Task: estimate the PBE+D3(BJ) result for a Sb-for-Mo substitution in hexagonal MoSTe (P6₃mc, No. 186) (1 in 8).
Answer: length of lattice vector a 3.355 Å, unit cell dimension c 12.87 Å, mean dopant–neighbour distance over the 6 closest atoms 2.815 Å and atomic volume change ΔΩ/Ω_0 3.513 %

Task: estimate the PBE+D3(BJ) result for trigonal ZrTe₂ (P3̄m1, No. 164).
Answer: length of lattice vector a 3.864 Å, unit cell dimension c 6.513 Å, theoretical density 6.832 g/cc, mean nearest-neighbour (NN) spacing 2.881 Å and average interlayer spacing 6.513 Å
When ZrTe2 (P-3m1) is measured, a = 3.95, c = 6.63 Å (octahedral, metal-rich sample) and the density is 6.38 g/cm³.

Q: What does r2SCAN give for Ta substituting for Hf (site 1 of 2) in Hf3W3C5 (Cm) (11.1% Ta)?
A: The length of lattice vector a is 5.466 Å, the b is 9.448 Å, the unit cell dimension c is 5.475 Å, the mean dopant–neighbour distance over the 5 closest atoms is 2.201 Å and the atomic volume change ΔΩ/Ω_0 is -0.701 %.

Task: estimate the r2SCAN result for a Ga-for-Si substitution in cubic SrSiO₃ (Pm3̄m, No. 221) (1 in 8).
Answer: length of lattice vector a 3.696 Å, mean dopant–neighbour distance over the 6 closest atoms 1.974 Å and atomic volume change ΔΩ/Ω_0 2.762 %